[SevenNet-l3i5 (machine-learned potential)] trigonal YScGaN3 (space group No. 156), -3.6% (0001) biaxial strain, out-of-plane dimension fixed: elastic strain energy = 45.06 meV/atom, mean biaxial stress (tension positive) = -17.51 GPa
[r²SCAN] HfPtS2Te2, sheet, +1% uniaxial strain in its plane, at right angles to a shortest lattice vector: mean density of states in a window of roughly ±0.2 eV centred on E_F = 0.189 states/eV per atom
[r²SCAN] orthorhombic GaAl2AsSb2 (space group No. 44), at 1.5 GPa (remark: without LO-TO splitting): highest phonon wavenumber at q = 0 (without LO–TO splitting) = 362 cm⁻¹
[revTPSS] ordered In0.5Ga0.5Te, nanosheet (remark: doubtful): electron affinity χ = 4.03 eV
[GW (G0W0@PBE)] anatase (TiO2), shear strain of +3% between the [110] and [001] directions: theoretical band gap = 3.58 eV; vs experimental value: unstrained TiO2 (anatase, I41/amd): band gap 3.21 eV (indirect)
[GGA-PBEsol] CeRu2Si2 (space group I4/mmm): mean density of states in a window of roughly ±0.2 eV centred on E_F = 1.127 states/eV per atom, spin polarization near the Fermi level = 23.06 %, largest on-site spin moment = 0.245 μ_B
[PET-OMat-S (machine-learned potential)] trigonal CuNiSe2 (space group No. 156): average volume per atom = 18.8 Å3/atom
[GGA-PBE] BiSbI6, nanosheet: electron affinity χ = 4.02 eV